Compound & Space group & Case & Theory & Remark & Result \\
\hline
hydroxylated monoclinic HfO2(-111), with 2.3 terminal OH and 2.3 bridging OH per nm² & - & Cl atom (in Cl3Ti; bonded to Ti) of the adsorbed product of the step O-H* + TiCl4 → O-TiCl3* + HCl, coverage 0.76 per nm² & r2SCAN ΔSCF on r2SCAN+rVV10 geometries & not checked against measurements; the product may have lower forms & Cl 2p3/2 binding energy minus that of Cl bonded to Ti in gaseous TiCl$_4$ -2.82 eV; initial-state part of BE(Cl 2p3/2) − BE(2p3/2 of Ti-bonded Cl in TiCl$_4$ gas) -1.76 eV; final-state contribution to the Cl 2p3/2 core-level shift relative to Cl bonded to Ti in gas-phase TiCl$_4$ -1.06 eV \\
(011)-oriented head-to-tail 90° domain wall in the Pca21 phase of Hf$_{0.75}$Zr$_{0.25}$O$_2$ & - & a twin that exchanges b and c, by the operation (a,c,b), cations ordered with one Zr in each 12-atom cell & r2SCAN+rVV10 & not checked against measurements & computed band gap E$_g$ (of a single domain, on the supercell's k-mesh) 4.7 eV; computed band gap E$_g$ (with the walls, on the supercell's k-mesh) 4.6 eV; ΔE$_{VBM}$ relative to a single domain 0.06 eV; CBM shift with respect to the single domain -0.01 eV; size of the potential step across the wall 0.13 eV \\
bond scission of adsorbed CH$_2$CHOH that gives CH$_2$COH* and H* on rhodium (111) & - & - & RPBE//rev-vdW-DF2 & - & forward activation barrier from the adsorbed reactant 0.38 eV; E$_a$,app (from the gas-phase reactant) 0.11 eV \\
substitutional Ti at the Nb site 0.7 Å below the Si-terminated NbSi$_2$(10-12) surface & - & - & rev-vdW-DF2 & this method missed its lab check on pure metals & Ti_Nb defect formation energy with chemical potentials from solid Ti and solid Nb -0.09 eV; solute segregation energy (zero at the corresponding site 4.1 Å deep, negative where this site is more stable) -0.13 eV \\
gaseous CoCl3 & - & name: cobalt trichloride & PBE0-D3(BJ)//ωB97X-D3(BJ) & not checked against measurements; not a one-electron transition, so may not be a spectrum's first strong band & VDE (anion) 4.70 eV \\
regular O atom near the interface of amorphous Al2O3 on β-Ga2O3(-201) & - & 3.4 Å into the amorphous Al2O3 from interface 2, total charge +1, reaction: O-H → H on another O, sought towards the channel's middle & HISS + transition-state theory with a kT/h prefactor & one path at one site in one model; not checked against measurements & decadic logarithm of the forward rate constant in 1/s, corrected for zero-point energy, at 125 °C 6.0; decadic logarithm of the forward rate constant in 1/s, corrected for zero-point energy, at 400 °C 9.1 \\
the gas-phase reaction [Ge(OEt)2]2 → 2 Ge(OEt)2 & - & - & r2SCAN-D4//PBE0-D3(BJ) & not checked against measurements & 298 K dissociation enthalpy 104.9 kJ mol⁻¹ \\
Re on Se's site in free-standing monolayer 2H-WSe2 & - & - & HSE & the spin is unsure; such sites, shapes and spins missed their lab check & N_↑ − N_↓ (q = -1) 2 Bohr magnetons \\
IrLi & P-6m2 & r2SCAN structure & LAK + Boltzmann transport with a constant mean free path & the same calculation in r2SCAN missed its lab check; so anisotropic that a polycrystal's value can lie far from the mean; numerically unsure, as it hardly conducts in one direction & n$_H$(295 K) from the magnitude of the mean Hall coefficient 5.31 ×10²² cm⁻³ \\
the reaction C2H5* + O* → CH3CH* + OH* on Pt(111) & - & - & harmonic transition-state theory on RPBE//rev-vdW-DF2 & - & log10 of the forward rate constant in site⁻¹ s⁻¹ at 200 °C and unit coverages -0.3; log10 of the forward rate constant in site⁻¹ s⁻¹ at 300 °C and unit coverages 1.9; log10 of the forward rate constant in site⁻¹ s⁻¹ at 400 °C and unit coverages 3.5; log10 k$_b$ (s⁻¹ per site, unit coverages) at 300 °C 2.8 \\
V_O near the a-HfO$_2$/a-In$_2$O$_3$ interface & - & 0.3 Å into the amorphous In2O3 from interface 2, total charge 0, reaction: the O vacancy + H2 → 2 H on its cations & HSE06 + transition-state theory with a kT/h prefactor & one path at one site in one model; not checked against measurements & log10 of the ZPE-corrected reverse rate constant in s⁻¹ at 125 °C 2.6; log10 of the ZPE-corrected reverse rate constant in s⁻¹ at 400 °C 7.1 \\
reaction IrF$_6$* + AlI$_2$* → IrF$_5$* + AlFI$_2$* on the Al/Ir-terminated IrAl(110) surface & - & - & r2SCAN+rVV10//rev-vdW-DF2 & this method puts whole depositions too far uphill; the surface itself rearranges & energy change of the surface reaction, each species adsorbed on its own -3.42 eV \\
Nb2SnC MAX phase & P63/mmc & averaged over orientations, single crystal with fully diffuse surfaces & r2SCAN + SOC + a Boltzmann size-effect model & not checked against measurements; its bulk resistivity comes from a calculation that missed its lab check & resistivity of a 5 nm wide square wire at 295 K 46.4 μΩ cm; resistivity of a 10 nm wide square wire at 295 K 33.0 μΩ cm; resistivity of a 20 nm wide square wire at 295 K 26.4 μΩ cm; resistivity of a 50 nm wide square wire at 295 K 22.6 μΩ cm \\
solid Ta(NtBu)(NMe2)3 & - & molecular crystal, space group R-3, 2 formula units per primitive cell, hypothetical packing copied from the Nb analogue, an ordered model of a disordered crystal & rev-vdW-DF2 & - & density 1.673 g/cc; lattice constant a 11.181 Å; lattice constant c 21.143 Å; lowest optical phonon frequency at Γ 33 cm⁻¹ \\
Mn at the Σ19 (116)[1-10] symmetric tilt grain boundary in bcc Mo & - & substituting for Mo 1.9 Å from the boundary plane, one solute atom per 0.61 nm² & r²SCAN & this method missed its lab check & solute binding energy relative to a substitutional site in bulk Mo, negative if bound -0.23 eV \\
amorphous Al$_2$O$_3$ with 7.2 OH groups/nm² & - & surface Al atom (bonded to 2 O, and to 2 F of the adsorbate; 0.5 Å below the adsorbate-free surface's top heavy atom) beside reacted F2 (split into 2 × F (on Al)), coverage 0.90 per nm² & r2SCAN ΔSCF on r2SCAN+rVV10 geometries & its lab check passed, but had no case like this; one small patch, and a learned potential made the glass; the surface is metastable, as it has a lower form; its calibration, in a metal, may not carry over; other products may be lower & Al 2p3/2 XPS binding energy referred to the vacuum level of the surface before adsorption and calibrated to a single measured peak 80.10 eV \\